According to r2SCAN+rVV10, the SnSSe/ZrS₂ heterobilayer (SnSSe on top, S-Sn-Se from the bottom) with the top layer slid 7/12 of the long cell diagonal from AbC CaB stacking (stacking written bottom to top (capitals = anions), both layers on one strained lattice, AbC AbC at 1/3) (remark: not checked against measurements) has an energy relative to AbC AbC stacking of 19.65 meV per unit cell, an interlayer spacing between the facing atomic planes of 3.144 Å and an electrostatic potential step (vacuum above minus below) of 278.1 mV.

At the rev-vdW-DF2 level, a HfSSe/ZrS₂ van der Waals bilayer midway between AbC AbC and AbC BcA stacking, upper HfSSe layer with S facing ZrS₂, Se facing vacuum and Hf in between (stacking written from the bottom layer up, anion sites capitalized, lattice mismatch fully accommodated by strain) (remark: not checked against measurements; sensitive to the choice of valence shells) shows an energy relative to AbC AbC stacking of 26.77 meV per unit cell and an interlayer spacing between the facing atomic planes of 3.084 Å.